Compound & Symmetry & Theory & Atomic volume [Å³/atom] \\
\hline
Hf2S3Se & C2/m & PET-MAD-S 1.6+D3(BJ) (machine-learned potential) & 23.6 \\